Computed values

r²SCAN ΔSCF on r²SCAN+rVV10 geometries run on bare C54-TiSi2(001), surface Ti atom (bonded to 7 Si, and to O of the adsorbate; 0.1 Å below the adsorbate-free surface's top heavy atom) beside reacted O3 (split into 3 × O (on Si and Ti)), coverage 0.64 per nm² (remark: its lab check passed, but had no case like this; the thin slab distorts; the surface is metastable, as it has a lower form; other products may be lower) finished: Ti 2p3/2 binding energy shift relative to the substrate peak = 0.37 eV, initial-state term of ΔE_B(Ti 2p3/2) relative to the substrate line = 0.66 eV, relaxation contribution to the Ti 2p3/2 chemical shift with respect to the substrate peak = -0.29 eV
RPBE ΔSCF on r²SCAN+rVV10 geometries run on TiN(100) (clean surface), surface Ti atom (bonded to 5 N, and to O of the adsorbate; 0.1 Å below the adsorbate-free surface's top heavy atom) beside intact adsorbed SiMe3(OMe), adsorbate coverage of 0.86 per nm² (remark: its lab check passed, but had no case like this) finished: Ti 2p3/2 binding energy shift relative to the substrate peak = 0.15 eV